Calculated properties

half-Heusler SnPtZr / the relaxation of a second structure type (r2SCAN) / ΔE_g (DFT, original → PbFCl-type structure) -1.12 eV / change in volume ΔV/V_0 upon adopting the PbFCl prototype structure -6.6 %
BiPdLa in F-43m, cubic / the relaxation of a second structure type (r2SCAN+rVV10) / ΔE_g (DFT, original → PbFCl-type structure) -0.35 eV / change in volume ΔV/V_0 upon adopting the PbFCl prototype structure -1.5 %
half-Heusler PdScSb / the relaxation of a second structure type (r2SCAN) / ΔE_g (DFT, original → PbFCl-type structure) -0.33 eV / change in volume ΔV/V_0 upon adopting the PbFCl prototype structure -4.8 %